| Compound | Space group | Functional | Remark | ΔH_mix relative to InAl4N5 (R-3m) and InGa4N5 (R-3m) [meV/atom] |
|---|---|---|---|---|
| In2Al3Ga5N10 | Pm | AM05 | doubtful: it includes the strain energy of another functional's geometry | 16.23 |